r²SCAN run on Mg3Y3PdCuGa (P3, #143), neutral N interstitial defect (N_i), 27 atoms per supercell finished: mean density of states in a window of roughly ±0.4 eV centred on EF = 0.631 states/eV per atom
SevenNet-0 (machine-learned potential) run on BaBe2ZnB2O6F2 (P-3), neutral F vacancy, 42-atom cell, from the pure elements finished: E_form = 5.38 eV
GGA-PBEsol run on Ca2PdZn7 (P-4m2, #115) (remark: doubtful) finished: mean density of states in a window of roughly ±0.4 eV centred on EF = 0.396 states/eV per atom
PET-OMAD-S (machine-learned potential) run on MgScGa (Pnma, #62) (remark: without LO-TO splitting) finished: highest Γ-point phonon frequency = 280 cm-1